NiPt3 in P4/mmm by DFT-PBEsol (remark: not the ground state) => density of states within about 0.2 eV of the Fermi energy 1.612 states/eV per atom, avg. Fermi velocity vF 3.188 10⁵ m/s, spin polarization P close to the Fermi level -17.03 %, largest atomic spin magnetic moment 0.662 Bohr magnetons, M_orb for the most magnetic atomic species 0.011 Bohr magnetons